DFT results

PBEsol predicts that the (100) face of Ag2S3 in Fdd2 (12.0 Å thick film) has a conduction band minimum below the vacuum level of 4.50 eV. LDA gives the (010) face of ordered In0.6Ga0.4P0.4As0.6 in Cm (8.2 Å thick film) a conduction band minimum below the vacuum level of 4.05 eV. HSE06 gives a 2D sheet of Pb2CdO2Cl2 in C2/m (number of layers: 2) a conduction band minimum below the vacuum level of 2.79 eV. vdW-DF-C09 predicts that the (010) face of Pb3SSe2 in P21/m (8.5 Å thick film) has a conduction band minimum below the vacuum level of 3.49 eV.